r2SCAN meta-GGA predicts that recoil-free γ-ray resonance absorption by iridium-193 in ScIr2Si2 [P4/nmm] has a site-averaged isomer shift δIS (rel. to Ir metal) of 0.82 mm/s.

r2SCAN meta-GGA gives recoil-free γ-ray resonance absorption by iridium-193 in Ca2NiIr3Sn4 [P-4m2] a site-averaged isomer shift δIS (rel. to Ir metal) of 0.21 mm/s.

r2SCAN meta-GGA gives the 193Ir Mössbauer spectrum of IrGa2 [Cmcm] a site-averaged isomer shift δIS (rel. to Ir metal) of -0.21 mm/s.

r2SCAN meta-GGA gives recoil-free γ-ray resonance absorption by iridium-193 in Sr2Ir4ZnGe3 [P-4m2] a site-averaged isomer shift δIS (rel. to Ir metal) of 0.19 mm/s.